Relaxed structures from a DFT study of interstitial Cl at the 90° Shockley partial in Ge (Fd-3m)

They can include metastable forms and reference structures, such as a clean host or a free molecule. Learned potentials proposed many of the starting structures, and made any amorphous part.

The defect in the dipole's cell (ClGe576, charge +1), relaxed in r2SCAN:
577
Lattice="19.6666 -19.7399 -0.006 21.9507 19.7399 -0.0039 0 0 16.0607" pbc="T T T"
Ge 17.182 -13.572 0.037
Ge 24.111 -13.55 0.038
Ge 19.495 -12.744 0.032
Ge 26.377 -12.672 0.032
Ge 12.45 -10.292 0.028
Ge 7.798 -6.941 0.048
Ge 10.131 -6.045 0.044
Ge 37.57 0.423 0.038
Ge 32.041 6.114 -0.002
Ge 34.395 6.939 0.031
Ge 27.406 9.461 -0.003
Ge 29.743 10.298 0.024
Ge 15.852 12.709 0.035
Ge 22.726 12.734 0.026
Ge 18.152 13.49 0
Ge 25.034 13.564 0.038
Ge 18.103 15.918 0.014
Ge 21.948 -16.855 0.085
Ge 17.288 -16.033 0.083
Ge 10.122 -3.521 0.067
Ge 33.249 -3.033 0.07
Ge 5.293 -2.868 0.103
Ge 39.856 -0.429 0.061
Ge 36.929 2.839 0.095
Ge 9.036 3.034 0.115
Ge 4.548 3.736 0.093
Ge 24.942 16.024 0.075
Ge 20.346 16.835 0.057
Ge 2.619 0.425 0.174
Ge 33.145 -0.605 0.329
Ge 4.965 -0.407 0.254
Ge 9.489 0.656 0.54
Ge 11.859 0.671 1.492
Ge 29.886 -0.461 1.84
Ge 16.432 -0.418 1.77
Ge 23.358 -0.416 1.842
Ge 18.788 0.41 1.838
Ge 25.714 0.418 1.804
Ge 29.783 -10.202 1.946
Ge 32.107 -7.043 1.946
Ge 20.645 -6.18 1.949
Ge 27.523 -6.159 1.943
Ge 20.753 -3.715 1.911
Ge 27.59 -3.715 1.925
Ge 13.724 -3.635 1.899
Ge 16.124 -2.869 1.897
Ge 23.085 -2.87 1.909
Ge 19.082 2.862 1.898
Ge 26.033 2.868 1.913
Ge 12.301 3.053 1.866
Ge 28.427 3.647 1.923
Ge 21.413 3.701 1.913
Ge 14.612 3.759 1.883
Ge 14.672 6.199 1.926
Ge 16.973 6.997 1.949
Ge 10.123 7.12 1.942
Ge 12.44 10.272 1.948
Ge 20.665 -13.566 2.044
Ge 15.942 -12.817 2.035
Ge 22.957 -12.73 2.038
Ge 15.938 -10.322 2.003
Ge 22.916 -10.274 1.997
Ge 18.274 -9.488 1.993
Ge 11.28 -9.43 2.035
Ge 25.207 -9.425 1.99
Ge 18.314 -7.014 1.954
Ge 25.223 -6.979 1.957
Ge 11.301 -6.919 2.039
Ge 34.387 -6.188 2.044
Ge 13.658 -6.122 1.956
Ge 29.892 -2.93 1.953
Cl 34.824 -0.096 2.041
Ge 35.547 6.036 2.042
Ge 28.521 6.131 1.967
Ge 21.533 6.161 1.95
Ge 7.853 6.269 2.049
Ge 30.878 6.933 2.03
Ge 23.861 6.993 1.961
Ge 17.001 9.442 1.988
Ge 30.905 9.438 2.033
Ge 23.906 9.457 1.997
Ge 19.3 10.262 1.996
Ge 26.232 10.281 2.009
Ge 19.279 12.711 2.035
Ge 26.218 12.753 2.043
Ge 21.567 13.553 2.042
Ge 18.494 -16.863 2.086
Ge 20.782 -16.022 2.086
Ge 6.59 -6.144 2.062
Ge 6.518 -3.67 2.099
Ge 34.35 -3.729 2.126
Ge 36.704 -3.1 2.071
Ge 8.834 -2.769 2.114
Ge 36.996 -0.683 2.118
Ge 33.019 2.817 2.073
Ge 5.694 2.9 2.112
Ge 35.536 3.498 2.069
Ge 7.913 3.836 2.11
Ge 21.476 16.008 2.081
Ge 23.76 16.849 2.094
Ge 1.522 -0.426 2.181
Ge 40.801 0.416 2.152
Ge 6.067 0.449 2.287
Ge 32.07 0.489 2.292
Ge 8.442 -0.324 2.478
Ge 12.923 -0.312 3.575
Ge 15.318 0.424 3.752
Ge 28.624 -7.018 3.945
Ge 30.939 -6.306 3.941
Ge 30.94 -3.902 3.938
Ge 17.27 -3.709 3.911
Ge 24.174 -3.71 3.928
Ge 19.627 -2.884 3.916
Ge 26.479 -2.885 3.926
Ge 12.559 -2.764 3.897
Ge 19.902 -0.428 3.852
Ge 26.606 -0.427 3.898
Ge 22.25 0.419 3.865
Ge 28.889 0.382 3.874
Ge 15.658 2.871 3.883
Ge 22.538 2.873 3.92
Ge 17.975 3.694 3.91
Ge 24.892 3.706 3.928
Ge 11.254 3.94 3.898
Ge 11.258 6.342 3.937
Ge 13.571 7.046 3.936
Ge 17.167 -13.585 4.045
Ge 19.482 -12.755 4.041
Ge 26.371 -12.684 4.045
Ge 12.444 -10.304 4.036
Ge 19.447 -10.293 4.005
Ge 26.336 -10.251 4
Ge 14.781 -9.468 4.006
Ge 21.758 -9.461 3.998
Ge 28.626 -9.436 3.956
Ge 14.816 -6.98 3.967
Ge 21.782 -7.003 3.964
Ge 17.168 -6.178 3.957
Ge 24.088 -6.164 3.96
Ge 29.507 2.802 3.98
Ge 18.083 6.153 3.951
Ge 25.013 6.171 3.966
Ge 34.381 6.922 4.048
Ge 20.397 6.982 3.963
Ge 27.362 6.98 3.981
Ge 20.439 9.439 4.001
Ge 13.574 9.467 3.957
Ge 27.405 9.462 4.013
Ge 15.866 10.272 3.995
Ge 22.747 10.273 4.01
Ge 29.744 10.295 4.043
Ge 15.845 12.709 4.048
Ge 22.726 12.734 4.048
Ge 21.944 -16.859 4.102
Ge 17.264 -16.048 4.068
Ge 24.105 -13.557 4.052
Ge 7.799 -6.943 4.064
Ge 10.132 -6.046 4.059
Ge 10.124 -3.522 4.082
Ge 5.293 -2.869 4.12
Ge 33.138 -2.937 4.122
Ge 36.898 2.829 4.066
Ge 9.038 3.034 4.129
Ge 31.951 3.593 4.138
Ge 4.545 3.73 4.109
Ge 32.02 6.095 4.079
Ge 18.141 13.495 4.073
Ge 25.034 13.563 4.057
Ge 18.084 15.926 4.143
Ge 24.941 16.023 4.097
Ge 20.326 16.835 4.109
Ge 39.732 -0.436 4.2
Ge 2.616 0.423 4.199
Ge 4.965 -0.408 4.271
Ge 37.383 0.394 4.273
Ge 32.462 -0.598 4.534
Ge 9.494 0.656 4.555
Ge 11.863 0.672 5.506
Ge 30.197 -0.68 5.618
Ge 16.435 -0.419 5.786
Ge 27.539 -3.776 5.931
Ge 20.748 -3.713 5.935
Ge 13.726 -3.636 5.913
Ge 29.838 -3.066 5.922
Ge 16.125 -2.87 5.913
Ge 23.073 -2.871 5.936
Ge 23.284 -0.414 5.913
Ge 18.791 0.408 5.858
Ge 25.594 0.442 5.913
Ge 19.081 2.86 5.915
Ge 12.301 3.055 5.881
Ge 21.412 3.7 5.933
Ge 14.612 3.76 5.897
Ge 14.67 6.201 5.94
Ge 15.986 -12.76 6.049
Ge 15.962 -10.286 6.018
Ge 22.905 -10.286 6.011
Ge 29.771 -10.218 5.96
Ge 18.29 -9.467 6.008
Ge 11.282 -9.435 6.049
Ge 25.195 -9.444 6.003
Ge 32.079 -7.08 5.957
Ge 18.32 -7.001 5.971
Ge 25.206 -7.005 5.969
Ge 20.647 -6.174 5.968
Ge 27.504 -6.205 5.952
Ge 34.346 -6.228 6.041
Ge 13.66 -6.124 5.97
Ge 26.001 2.883 5.955
Ge 28.39 3.683 5.983
Ge 21.533 6.16 5.967
Ge 28.505 6.155 6.003
Ge 16.971 7 5.961
Ge 23.861 6.992 5.979
Ge 10.117 7.108 5.957
Ge 16.997 9.447 6
Ge 23.907 9.456 6.014
Ge 12.427 10.245 5.964
Ge 19.3 10.253 6.02
Ge 26.233 10.28 6.027
Ge 18.471 -16.861 6.093
Ge 20.765 -16.025 6.094
Ge 13.66 -13.603 6.059
Ge 20.655 -13.57 6.056
Ge 22.948 -12.739 6.051
Ge 11.303 -6.922 6.052
Ge 6.593 -6.144 6.077
Ge 34.287 -3.791 6.095
Ge 6.521 -3.67 6.114
Ge 36.53 -2.921 6.094
Ge 8.837 -2.769 6.128
Ge 33.348 2.809 6.107
Ge 5.693 2.897 6.127
Ge 35.69 3.659 6.08
Ge 7.911 3.831 6.125
Ge 7.848 6.262 6.064
Ge 30.865 6.952 6.076
Ge 30.903 9.45 6.061
Ge 19.282 12.697 6.073
Ge 26.221 12.752 6.059
Ge 21.565 13.553 6.063
Ge 21.476 16.009 6.111
Ge 23.76 16.85 6.115
Ge 36.114 -0.477 6.21
Ge 1.521 -0.425 6.205
Ge 40.803 0.426 6.2
Ge 6.071 0.447 6.301
Ge 33.713 0.362 6.381
Ge 8.446 -0.324 6.491
Ge 12.927 -0.313 7.588
Ge 29.212 0.327 7.681
Ge 26.822 -0.42 7.822
Ge 15.319 0.425 7.768
Ge 30.939 -3.919 7.935
Ge 17.266 -3.707 7.931
Ge 24.195 -3.697 7.944
Ge 19.621 -2.882 7.939
Ge 26.509 -2.869 7.928
Ge 12.561 -2.764 7.912
Ge 19.875 -0.425 7.893
Ge 22.208 0.425 7.921
Ge 29.611 2.779 7.936
Ge 15.655 2.874 7.899
Ge 22.526 2.876 7.948
Ge 17.972 3.694 7.924
Ge 11.254 3.939 7.914
Ge 19.455 -10.284 8.021
Ge 26.334 -10.254 8.015
Ge 14.788 -9.459 8.022
Ge 21.766 -9.454 8.015
Ge 28.624 -9.442 7.972
Ge 14.818 -6.974 7.984
Ge 21.793 -6.994 7.98
Ge 28.623 -7.025 7.961
Ge 30.939 -6.319 7.96
Ge 17.169 -6.174 7.975
Ge 24.103 -6.155 7.974
Ge 24.878 3.717 7.965
Ge 18.081 6.153 7.963
Ge 25.006 6.18 7.991
Ge 11.257 6.341 7.953
Ge 13.571 7.043 7.953
Ge 20.395 6.977 7.981
Ge 27.354 6.993 8.011
Ge 20.439 9.432 8.02
Ge 13.574 9.463 7.974
Ge 27.405 9.471 8.036
Ge 15.863 10.274 8.008
Ge 22.746 10.273 8.025
Ge 15.832 12.711 8.049
Ge 21.939 -16.858 8.111
Ge 17.283 -16.033 8.097
Ge 17.178 -13.57 8.063
Ge 24.103 -13.558 8.065
Ge 19.491 -12.746 8.058
Ge 26.369 -12.687 8.06
Ge 12.45 -10.294 8.055
Ge 7.801 -6.938 8.082
Ge 10.135 -6.046 8.073
Ge 10.128 -3.523 8.095
Ge 33.162 -3.004 8.123
Ge 5.296 -2.867 8.134
Ge 36.923 2.863 8.101
Ge 9.038 3.033 8.145
Ge 32.062 3.533 8.091
Ge 4.541 3.73 8.12
Ge 32.059 6.056 8.072
Ge 34.4 6.94 8.064
Ge 29.743 10.304 8.066
Ge 22.728 12.733 8.062
Ge 18.11 13.553 8.059
Ge 25.036 13.563 8.071
Ge 18.018 16.007 8.103
Ge 24.946 16.023 8.111
Ge 20.288 16.852 8.107
Ge 39.624 -0.43 8.166
Ge 2.628 0.426 8.21
Ge 37.248 0.398 8.195
Ge 4.973 -0.407 8.285
Ge 32.71 -0.623 8.521
Ge 9.502 0.657 8.566
Ge 11.867 0.673 9.52
Ge 30.346 -0.643 9.578
Ge 16.42 -0.417 9.81
Ge 20.761 -3.706 9.949
Ge 27.586 -3.739 9.936
Ge 13.723 -3.634 9.931
Ge 29.902 -3.027 9.924
Ge 16.121 -2.868 9.932
Ge 23.092 -2.863 9.947
Ge 23.376 -0.411 9.895
Ge 18.769 0.413 9.887
Ge 25.738 0.422 9.856
Ge 19.071 2.865 9.935
Ge 26.051 2.872 9.948
Ge 12.302 3.055 9.897
Ge 14.611 3.763 9.916
Ge 15.968 -10.278 10.034
Ge 22.915 -10.276 10.027
Ge 29.772 -10.219 9.977
Ge 18.297 -9.46 10.025
Ge 25.205 -9.431 10.019
Ge 32.085 -7.083 9.976
Ge 18.328 -6.994 9.987
Ge 25.225 -6.987 9.985
Ge 20.657 -6.168 9.983
Ge 27.526 -6.179 9.966
Ge 13.659 -6.12 9.988
Ge 28.455 3.648 9.952
Ge 21.402 3.701 9.953
Ge 28.529 6.131 9.999
Ge 14.669 6.205 9.96
Ge 21.529 6.158 9.984
Ge 16.971 6.999 9.975
Ge 23.853 6.999 9.997
Ge 10.117 7.107 9.973
Ge 16.997 9.443 10.008
Ge 23.905 9.46 10.029
Ge 12.429 10.243 9.983
Ge 19.293 10.271 10.021
Ge 26.23 10.288 10.043
Ge 18.487 -16.857 10.108
Ge 20.776 -16.02 10.111
Ge 13.669 -13.592 10.08
Ge 20.663 -13.564 10.071
Ge 15.995 -12.751 10.067
Ge 22.956 -12.731 10.067
Ge 11.286 -9.429 10.065
Ge 11.303 -6.918 10.07
Ge 34.359 -6.242 10.062
Ge 6.593 -6.136 10.09
Ge 34.304 -3.809 10.113
Ge 6.525 -3.666 10.126
Ge 36.535 -2.898 10.112
Ge 8.841 -2.768 10.141
Ge 33.377 2.784 10.126
Ge 5.691 2.898 10.14
Ge 35.702 3.672 10.103
Ge 7.909 3.832 10.139
Ge 7.848 6.263 10.08
Ge 30.891 6.927 10.067
Ge 30.913 9.437 10.067
Ge 19.265 12.725 10.055
Ge 26.223 12.757 10.073
Ge 21.558 13.559 10.067
Ge 21.463 16.015 10.102
Ge 23.751 16.852 10.117
Ge 1.501 -0.424 10.189
Ge 40.771 0.421 10.15
Ge 36.182 -0.444 10.257
Ge 6.089 0.45 10.308
Ge 8.457 -0.323 10.502
Ge 33.794 0.341 10.456
Ge 12.915 -0.311 11.609
Ge 29.297 0.336 11.683
Ge 26.887 -0.413 11.83
Ge 15.306 0.426 11.788
Ge 17.272 -3.703 11.945
Ge 26.537 -2.857 11.937
Ge 12.556 -2.764 11.93
Ge 19.908 -0.423 11.89
Ge 22.261 0.421 11.903
Ge 29.636 2.789 11.949
Ge 15.652 2.873 11.916
Ge 22.541 2.875 11.95
Ge 17.967 3.7 11.944
Ge 11.253 3.939 11.93
Ge 19.463 -10.276 12.037
Ge 26.339 -10.248 12.031
Ge 14.793 -9.454 12.038
Ge 21.774 -9.446 12.031
Ge 28.629 -9.433 11.988
Ge 14.821 -6.969 12
Ge 21.804 -6.986 11.995
Ge 28.633 -7.014 11.977
Ge 30.949 -6.308 11.976
Ge 17.173 -6.17 11.989
Ge 24.115 -6.145 11.989
Ge 30.961 -3.905 11.954
Ge 24.216 -3.687 11.954
Ge 19.63 -2.878 11.95
Ge 24.895 3.708 11.952
Ge 18.077 6.159 11.982
Ge 25.012 6.173 11.994
Ge 11.256 6.342 11.97
Ge 20.392 6.982 11.99
Ge 27.362 6.984 12.003
Ge 13.568 7.051 11.974
Ge 20.438 9.435 12.019
Ge 13.571 9.473 11.999
Ge 27.407 9.465 12.041
Ge 15.87 10.26 12.023
Ge 22.745 10.276 12.037
Ge 21.944 -16.855 12.127
Ge 17.303 -16.021 12.112
Ge 17.191 -13.56 12.079
Ge 24.107 -13.554 12.082
Ge 19.501 -12.737 12.074
Ge 26.372 -12.681 12.076
Ge 12.454 -10.286 12.072
Ge 7.799 -6.936 12.09
Ge 10.133 -6.045 12.09
Ge 10.124 -3.522 12.114
Ge 33.195 -3.021 12.147
Ge 5.297 -2.866 12.142
Ge 36.949 2.873 12.119
Ge 32.084 3.542 12.095
Ge 4.544 3.734 12.138
Ge 32.07 6.064 12.083
Ge 34.41 6.949 12.082
Ge 29.743 10.306 12.064
Ge 15.849 12.69 12.06
Ge 22.728 12.734 12.066
Ge 18.122 13.544 12.067
Ge 25.036 13.565 12.081
Ge 18.04 15.995 12.099
Ge 24.947 16.024 12.114
Ge 20.307 16.848 12.115
Ge 39.704 -0.427 12.166
Ge 2.644 0.429 12.186
Ge 37.369 0.419 12.194
Ge 9.036 3.035 12.16
Ge 4.982 -0.405 12.28
Ge 32.774 -0.638 12.565
Ge 9.49 0.658 12.588
Ge 11.856 0.673 13.541
Ge 30.408 -0.627 13.616
Ge 16.43 -0.417 13.816
Ge 13.724 -3.634 13.946
Ge 29.911 -2.999 13.934
Ge 16.122 -2.868 13.944
Ge 23.387 -0.409 13.902
Ge 18.786 0.412 13.885
Ge 25.75 0.425 13.853
Ge 19.08 2.864 13.944
Ge 12.299 3.054 13.913
Ge 28.43 3.662 13.941
Ge 14.609 3.761 13.931
Ge 22.919 -10.271 14.044
Ge 29.774 -10.209 13.995
Ge 18.301 -9.456 14.04
Ge 25.211 -9.424 14.036
Ge 18.331 -6.992 14.001
Ge 25.233 -6.979 14.002
Ge 32.081 -7.049 14.01
Ge 20.66 -6.164 13.996
Ge 27.536 -6.169 13.982
Ge 13.66 -6.121 14.003
Ge 20.768 -3.703 13.96
Ge 27.596 -3.729 13.953
Ge 23.102 -2.859 13.957
Ge 26.042 2.877 13.951
Ge 21.413 3.703 13.959
Ge 28.52 6.143 14.003
Ge 14.669 6.201 13.974
Ge 21.532 6.163 13.994
Ge 16.969 7.003 13.996
Ge 23.86 6.994 14.006
Ge 10.118 7.114 13.991
Ge 16.998 9.448 14.033
Ge 23.905 9.458 14.04
Ge 12.425 10.268 14.009
Ge 19.302 10.252 14.029
Ge 19.288 12.695 14.049
Ge 18.491 -16.853 14.13
Ge 20.78 -16.014 14.132
Ge 13.683 -13.58 14.098
Ge 20.667 -13.559 14.09
Ge 16.005 -12.744 14.083
Ge 22.96 -12.726 14.085
Ge 15.973 -10.273 14.05
Ge 11.284 -9.429 14.081
Ge 11.303 -6.918 14.086
Ge 34.378 -6.272 14.073
Ge 6.59 -6.142 14.105
Ge 34.346 -3.852 14.113
Ge 6.517 -3.668 14.142
Ge 36.574 -2.939 14.117
Ge 40.884 0.44 14.119
Ge 33.4 2.826 14.135
Ge 35.729 3.687 14.123
Ge 7.849 6.266 14.096
Ge 30.872 6.96 14.054
Ge 30.905 9.457 14.069
Ge 26.233 10.281 14.053
Ge 26.219 12.753 14.086
Ge 21.571 13.551 14.077
Ge 21.487 16.005 14.104
Ge 23.77 16.851 14.125
Ge 8.834 -2.768 14.158
Ge 36.333 -0.476 14.215
Ge 1.574 -0.42 14.184
Ge 5.691 2.9 14.156
Ge 7.91 3.834 14.156
Ge 6.063 0.448 14.328
Ge 34.026 0.414 14.343
Ge 8.438 -0.324 14.522
Ge 12.921 -0.312 15.622
Ge 29.285 0.365 15.696
Ge 26.874 -0.423 15.835
Ge 15.315 0.425 15.799
Ge 12.557 -2.764 15.944
Ge 19.901 -0.425 15.897
Ge 22.249 0.422 15.903
Ge 29.586 2.821 15.942
Ge 15.657 2.872 15.928
Ge 11.253 3.94 15.946
Ge 26.348 -10.234 16.048
Ge 21.769 -9.45 16.046
Ge 28.639 -9.41 16.006
Ge 14.819 -6.974 16.016
Ge 21.799 -6.99 16.009
Ge 28.646 -6.982 16
Ge 17.17 -6.174 16.003
Ge 30.956 -6.224 16.012
Ge 24.11 -6.148 16.003
Ge 30.953 -3.791 16.003
Ge 17.271 -3.707 15.957
Ge 24.211 -3.69 15.969
Ge 19.627 -2.88 15.96
Ge 26.535 -2.865 15.957
Ge 22.541 2.876 15.962
Ge 31.989 3.618 16.039
Ge 17.974 3.696 15.955
Ge 24.898 3.705 15.967
Ge 18.083 6.155 15.996
Ge 25.013 6.171 16.009
Ge 11.258 6.343 15.985
Ge 13.571 7.047 15.986
Ge 20.396 6.983 16.007
Ge 27.364 6.978 16.022
Ge 20.438 9.44 16.042
Ge 13.577 9.468 16.007
Ge 19.457 -10.282 16.053
Ge 14.787 -9.461 16.053
Ge 15.869 10.272 16.051
Ge 22.747 10.274 16.053
